Computed values

Si2CGe in P63mc by DFT-PBEsol -> density of states within about 0.4 eV of the Fermi level 0.200 states/eV per atom
hcp Au in P63/mmc, In substituting for Au, 1 in 36 by DFT-PBEsol -> density of states within about 0.4 eV of the Fermi level 0.304 states/eV per atom
cesium hexafluoroantimonate in R-3, No. 148, (11-20) surface plane, 3.8 Å slab by DFT-r2SCAN -> surface energy 0.12 J/m2
TiSi2O6 in C222 by DFT-PBE -> lattice constant a 5.179 Å, lattice constant b 9.493 Å, lattice constant c 5.855 Å
SnHfTe2S2 in P2/m, No. 10 by r²SCAN+D3(BJ) -> volume 27.9 Å³/atom
AlGa4N3P2 in Cm, No. 8 by DFT-PBE -> density of states within about 0.4 eV of the Fermi level 0.053 states/eV per atom
tetragonal tungsten disilicide in I4/mmm, No. 139, (001) surface plane, 11.7 Å slab by rev-vdW-DF2 -> surface energy 2.70 J/m2
ordered In0.5Ga0.5AlO3 in R3, No. 146 by AM05 (remark: doubtful: it includes the strain energy of another functional's geometry) -> energy of mixing from GaAlO3 and InAlO3 in the R3c structure 15.76 meV/atom
GaAl2In3N6 in Cm, No. 8, neutral missing aluminum atom (VAl), supercell size: 36 atoms by DFT-PBEsol (remark: doubtful: the moment doesn't fit the electron count, so bands are partly filled on this k-mesh) -> net spin moment of the cell 2.852 μB, largest spin moment on one atom 0.468 μB
lithium disilicate in P2, No. 3, boron-on-silicon substitution (BSi), 1/8 substitution by DFT-r2SCAN (remark: doubtful: it includes the strain energy of another functional's geometry) -> substitution energy 3.97 eV
lithium indium oxide in R-3m, No. 166, (11-20) surface plane, 7.9 Å slab by PBE0@PBE -> theoretical smallest direct gap 3.777 eV
indium(III) telluride in R-3m, No. 166, two-dimensional crystal, 2-layer-thick film by vdW-DF-cx -> cleavage energy 0.43 J/m2
ordered Zr0.5Ti0.5Si in Pmc21, No. 26, niobium-on-zirconium substitution (NbZr) (site 2 of 2), Nb doping level: 12.5% by DFT-r2SCAN -> lattice constant a 3.712 Å, lattice constant b 10.27 Å, lattice constant c 6.756 Å, mean distance from the doped site to its 7 nearest neighbours 2.711 Å, change in volume per atom -1.053 %
Pb3S2Se in P-3m1, No. 164, (11-20) surface plane, 6.3 Å slab by DFT-PBEsol -> work function 4.24 eV
CuKS2 in Cmcm, No. 63, (100) surface plane, 5.4 Å slab by DFT-PBEsol -> electron affinity 3.65 eV
ordered Cs0.25K0.75Cl in R-3m, No. 166, (11-20) surface plane, 11.6 Å slab by WC -> ionization energy 5.37 eV